Crystal  Case  Theory  Remark  Result
MoCl5(a) + AlH2(a) → MoCl4(a) + AlH2Cl(a) on a Mo(110) surface  -  harmonic transition-state theory on RPBE//rev-vdW-DF2  only an estimate, as no saddle converged  base-10 logarithm of the per-site forward rate constant in s⁻¹ at 200 °C and unit coverages 8.3; base-10 logarithm of the per-site forward rate constant in s⁻¹ at 300 °C and unit coverages 9.0; base-10 logarithm of the per-site forward rate constant in s⁻¹ at 400 °C and unit coverages 9.6; log10 of the reverse rate constant in s⁻¹ at 300 °C, per site at unit coverages -3.2
atomic fluorine on an amorphous Al2O3 surface with 7.2 OH groups per nm²  surface concentration 0.90E14 cm-2  HSE06-D3//r2SCAN+rVV10  not checked against measurements; one small patch, and a learned potential made the glass; the surface is metastable, as it has a lower form; a bond of the surface opens  E_ads (negative for stable adsorption) -2.22 eV; ΔE_ads relative to ½ F2(g) -1.45 eV